Computed values

Crystal & Symmetry & System & Theory & Remark & Result \\
\hline
SrAg4Ge3 & P4/mmm & - & optB88-vdW & - & density of states within about 0.2 eV of the Fermi energy 0.388 states/eV per atom \\
orthorhombic Mg$_{3}$Sn$_{5}$ & Pmmm & at the lattice parameters of In$_{3}$Sn$_{5}$ & GGA-PBEsol & doubtful & density of states within about 0.2 eV of the Fermi energy 0.436 states/eV per atom \\
Mg4CeNdSi4 & I4/mmm & - & GGA-PBEsol & - & density of states within about 0.2 eV of the Fermi energy 1.371 states/eV per atom; spin polarization ratio near the Fermi energy 68.73 %; maximum spin magnetic moment on a single atom 3.269 μB \\
monoclinic Cs$_{2}$CuTe$_{2}$ & C2/m & - & OFR2 & - & density of states within about 0.2 eV of the Fermi energy 0.432 states/eV per atom \\
tetragonal La$_{3}$CuN$_{3}$ & P4/mmm & - & vdW-DF2 & - & density of states within about 0.2 eV of the Fermi energy 0.299 states/eV per atom; polycrystalline shear modulus in the Voigt-Reuss-Hill approximation 52.64 GPa; E$_{VRH}$ 134.5 GPa; single-crystal elastic constant C11 173.5 GPa; single-crystal elastic constant C12 58.27 GPa; single-crystal elastic constant C13 58.78 GPa \\
VAg6In & P4/mmm & - & r²SCAN+SOC & not the ground state & density of states within about 0.2 eV of the Fermi energy 0.399 states/eV per atom; maximum spin magnetic moment on a single atom 2.716 μB; highest atom-resolved orbital moment m$_{L}$ in absolute value 0.030 μB \\
L1₁-ordered PtCu & - & [11$\bar{2}$0] axis strained uniaxially by -1% & GGA-PBEsol & - & density of states within about 0.2 eV of the Fermi energy 0.423 states/eV per atom; Fermi velocity averaged over the Fermi surface 7.484 10⁵ m/s; energy relative to the unstrained structure 1.218 meV atom⁻¹; longitudinal stress in uniaxial tension (+) or compression (−) -2.923 GPa \\
AlSb & R-3m & at 6 GPa & r²SCAN & - & density of states within about 0.2 eV of the Fermi energy 0.468 states/eV per atom; Fermi velocity averaged over the Fermi surface 15.27 10⁵ m/s \\